First-principles data

Formula & Space group & Case & experiment & Method & Remark & Result \\
\hline
vacancy-ordered double perovskite Rb2SnBr6 & Fm-3m & (111) surface, 6.4 Å film & - & PBEsol & - & computed lowest direct band-gap energy E_dir 1.667 eV \\
TiReFeCo & P4mm & - & - & LDA & - & DOS near EF (about ±0.4 eV) 1.325 states/eV per atom; spin polarisation in the vicinity of the Fermi level -22.74 %; max. atomic spin moment ms 1.220 μ_B \\
AlN & - & neutral N-on-Al antisite in a sheet, 32-atom cell, N-rich & - & PET-OMat-S (machine-learned potential) & - & energy of formation 5.92 eV \\
triclinic ruthenium tetraphosphide & - & neutral P vacancy (V_P) (site 2 of 6), 30-atom supercell, P-rich conditions & - & vdW-DF-cx & doubtful: it includes the strain energy of another functional's geometry & energy of formation 3.12 eV \\
monoclinic NiCoPt6Si8 & Cm & - & - & PBE & doubtful: it includes the strain energy of another functional's geometry & E_f -0.63 eV per atom \\
CoRuAl2 & P4/mmm & (110) surface, 10.3 Å film & - & PBEsol & - & DOS near EF (about ±0.2 eV) 0.809 states/eV per atom \\
rhombohedral ordered In0.2Ga0.8Sb (11-20) & R3m & 6.7 Å thick & - & PBE & - & CBM depth below vacuum 4.42 eV \\
trigonal SnSSe & P3m1 & 2D sheet, number of layers: 3 & - & HSE06@PBE & - & computed lowest direct band-gap energy E_dir 1.755 eV \\
rhombohedral ordered Ge0.75Si0.25 (11-20) & R3m & d_slab = 4.0 Å, hydrogen termination & - & HSE06@PBE & - & IP 5.31 eV \\
monoclinic ordered MoS1.5Se0.25Te0.25 & Pm & Bi-on-S substitution (Bi_S) (site 5 of 6), 1/12 substitution & - & LDA & doubtful & total magnetization of the cell 0.000 μ_B; max. atomic spin moment ms 0.000 μ_B \\
In3P2As & P3m1 & (11-20) surface, 8.4 Å film & - & HSE06@PBE & - & computed bandgap 1.74 eV \\
rhombohedral SnCdSb2 & R3m & Ga-on-Cd substitution (Ga_Cd), 1/7 substitution & - & PBEsol & - & lattice parameter along the a axis 4.613 angstrom; c lattice constant 22.17 angstrom; doped-site bond distance d_avg, averaged over the 4 nearest neighbours 2.657 angstrom; relative variation of the volume per atom -0.970 % \\
rhombohedral ordered Si0.5Ge0.25Sn0.25 (11-20) & R3m & d_slab = 4.1 Å, hydrogen termination & - & PBE & - & CBM depth below vacuum 3.09 eV \\
tetragonal CuSnS2 & P4mm & 2D sheet, 1L & - & rev-vdW-DF2 & - & E_f -0.13 eV per atom \\
trigonal In3Ni2 (0001) & P-3m1 & 10.5 Å thick & - & LDA & - & DOS near EF (about ±0.2 eV) 0.454 states/eV per atom \\
monoclinic Cd2PbSeTe2 & Cm & - & - & r2SCAN & - & E_f -0.54 eV per atom \\
rhombohedral ordered In0.8Ga0.2P0.6As0.4 (11-20) & R3m & 4.2 Å thick & - & PBE+D3 & - & IP 5.31 eV \\
Ga2Al2SiGeO10 & P1 & - & - & HSEsol & - & computed bandgap 5.04 eV \\
trigonal NiHf6Sb2 & P31m & In-on-Sb substitution (In_Sb), 1/6 substitution & - & PBEsol & - & DOS near EF (about ±0.4 eV) 0.731 states/eV per atom \\
rhombohedral InAlO3 (11-20) & R3c & 7.7 Å thick & - & PBEsol & - & computed lowest direct band-gap energy E_dir 1.790 eV \\
ZrTiO4 & Pmn21 & (100) surface, 5.8 Å film & - & HSE06+D3(BJ) & - & CBM depth below vacuum 2.83 eV \\
rhombohedral ZnScInO4 (11-20) & R3m & 6.8 Å thick & - & SevenNet-0 (machine-learned potential) & - & surface energy per unit area 0.95 J/m2 \\
monoclinic ordered Sc0.25Ga0.25Al0.5N & Pm & neutral native N interstitial (N_i), 32-atom simulation cell, with respect to the elemental phases & - & r2SCAN & - & energy of formation 3.08 eV \\
Co & Fm-3m & (001) surface, 8.8 Å film & Co (Fm-3m): mean surface energy = 2.282 J/m² (high temperature, near melting point) & revPBE & doubtful: it includes the strain energy of another functional's geometry & surface energy per unit area 2.67 J/m2 \\